1. gas-phase reaction RhO2 → Rh + O2: r2SCAN+rVV10//PBE0-D3(BJ) (remark: not checked against measurements; spin-orbit coupling is treated only roughly; a ground state's spin is unsure) reaction enthalpy at 298 K 380.8 kJ/mol